Simulation summary

Within LAK on r2SCAN geometries, Si3Ge (P-4m2) with Te on 3.12% of the Ge sites (3.8×10²⁰ cm⁻³) (ordered alloy, periodic array of neutral dopants, at the undoped r2SCAN lattice, no spin-orbit coupling) (remark: not checked against measurements) is found to have a Fermi energy measured from the bottom of the conduction band for rigid filling of the undoped host bands with as many electrons of 0.365 eV and a DOS at the Fermi level in the rigid-band approximation (undoped host, same electron density) of 4.4e+21 per eV per cm³.
Within rev-vdW-DF2, the reaction SiH3CH3* → SiH2CH3* + H* on Si-terminated IrSi(011) (axes b < a < c) precovered with 4.4 PF3 per nm² (1.57 nm² cell) (remark: not checked against measurements) is found to have an energy change of the surface reaction, each species adsorbed on its own of -0.64 eV.